First-principles data

- antipolar orthorhombic (Pbca) ZrO2 with Ca on 3.12% of the cation sites and compensating vacancies on 1.56% of the O sites, clamped to the polar phase's (111) plane at -3% biaxial strain, in its own lowest orientation, one quasi-random Zr31CaO63 cell: r²SCAN+rVV10 volume per cation site 32.80 Å³, mean in-plane stress (positive if tensile) -11.4 GPa
- α-quartz SiO2 (space group P3221), interstitial Na, charge +1, atom: O with 2 Si at 1.63 to 1.64 Å and 1 Na at 2.17 Å, 2.2 Å from the defect: r2SCAN Bader charge of O (ground state) -1.64 e, change in the Bader charge of O (from the perfect crystal) -0.01 e